## Rh4NaAs3 (P4/mmm), without spin polarization
r2SCAN results
V/N: 16.7 A^3/atom